DFT results

Ta2GaSi [R3m] by RPA@r2SCAN => formation energy 0.03 eV/atom
Nb6IrPt [Pm-3] by r²SCAN => formation energy -0.49 eV/atom
ordered Sc0.2In0.4Ga0.4N [R3m] by MACE-MPA-0 (machine-learned potential) => formation energy -0.44 eV/atom
Ga2Se2Te [I41md] by mBEEF => formation energy -0.55 eV/atom
ordered HgSn0.5Ge0.5P2 [I-4] by LAK (remark: doubtful: it includes the strain energy of another functional's geometry) => formation energy 0.12 eV/atom
Zr4PdAu [Cmmm] by optPBE-vdW => formation energy -0.47 eV/atom
HfWC [P31m] by DFT-LDA => formation energy -0.48 eV/atom
Na3CrMo2O6 [C2/m] by r²SCAN (remark: not the ground state) => formation energy -1.90 eV/atom
CsGeP [P3m1] by RPA@r2SCAN => formation energy -0.29 eV/atom
ScSi2 [P6/mmm] by DFT-LDA => formation energy -0.47 eV/atom
ordered Hf0.75Ti0.25C [Cmmm] by r2SCAN+rVV10 => formation energy -1.12 eV/atom
wurtzite-stannite copper zinc silicon selenide by HSE => formation energy -0.55 eV/atom